Computed values

## CuAu-type In0.5Ga0.5As
GGA-PBE results
V/N: 27 Å^3/atom

## tetragonal aurous bromide (space group P4_2/ncm), uniaxial strain ε = -1.5% along [100]
PBE+D3(BJ) results
average electron effective mass: 0.67 mₑ

## cubic Si4GeC3 (space group P-43m)
GGA-PBE results
V/N: 13 Å^3/atom

## tetragonal SeMoO6 (space group P4/mmm)
r²SCAN results
N(E) within ~0.2 eV of EF: 0.467 states/eV per atom